At the r²SCAN+rVV10 level, the band of the Hf-O stretch of OH bonded to Hf (the lower in wavenumber of 2 such; one mode per cell) at the reacting site after the step O-HfCl2(OH)* + H2O → O-HfCl(OH)2* + HCl (earlier: HfCl4 binds at O-H and loses Cl as HCl, then H2O replaces the grafted group's Cl with OH, releasing HCl) on low-cristobalite SiO2(101) (single-silanol coverage: 4.9 nm⁻²) (1.6 nm² cell) (remark: such values missed their lab check in r2SCAN+rVV10; the product may have lower forms) shows a harmonic wavenumber of 572 cm-1 and a harmonic wavenumber with D in place of H of 549 cm-1.
At the DFT-PBEsol level, the band of the Hf-Cl stretch of Cl bonded to Hf (mixed with the antisymmetric Hf-O stretch of OH bonded to two Hf; 2 modes per cell) at the reacting site before the step O-HfCl3* + H2O → O-HfCl2(OH)* + HCl (earlier: HfCl4 binds at O-H and loses Cl as HCl) on amorphous HfO2 with 6.7 OH per nm² (1.2 nm² cell) (remark: such values missed their lab check in r2SCAN+rVV10; one small patch, and a learned potential made the glass; less sure, as it couples to atoms that were held) shows a harmonic wavenumber (intensity-weighted mean) of 369 cm-1.